Computed values

When a neutral Rh vacancy in a sheet of BiRhBr6 (32-atom cell) is calculated with GGA-PBEsol, the electron affinity χ is 6.51 eV. We ran HSE on a neutral Pd vacancy in a sheet of PdCl2 (36-atom cell) and found that its electron affinity χ is 6.02 eV. We ran TASK on the (100) surface of Sc2InGa2N5 [C2/m] (10.4 Å film) and found that its electron affinity χ is 3.66 eV. When a 2D sheet of SrBiSe2F is calculated with r²SCAN+rVV10 (remark: doubtful: the cell's symmetry or starting geometry may have kept it from a lower structure), the electron affinity χ is 4.38 eV. When the K3NiO2 (100) surface [P4_2/mnm, #136] (6.0 Å thick) is calculated with HSE, the electron affinity χ is 1.57 eV. When the anatase-type TaNO (110) surface (9.7 Å thick) is calculated with GGA-PBEsol, the electron affinity χ is 4.33 eV. When a 2D sheet of Bi2Sb2Se3Te3 is calculated with LAK, the electron affinity χ is 4.64 eV. When the Sn5Se4 (010) surface [P2_1/c, #14] (11.4 Å thick) is calculated with DFT-LDA, the electron affinity χ is 4.28 eV. When a 2D sheet of Bi2Sb4SeTe8 [Cm, #8] (2 monolayers) is calculated with HSE06+D3 (remark: doubtful), the electron affinity χ is 4.19 eV. We ran HSE on the Sr2YSbO6 (010) surface [P2_1/c, #14] (5.9 Å thick) and found that its electron affinity χ is 2.02 eV. When the (11-20) surface of NaLi2LaP2 [P-3m1] (4.3 Å film) is calculated with r²SCAN, the electron affinity χ is 2.19 eV. When the MgH2OCl2 (001) surface [Pnma, #62] (16.9 Å thick) is calculated with HSE12, the electron affinity χ is 3.10 eV.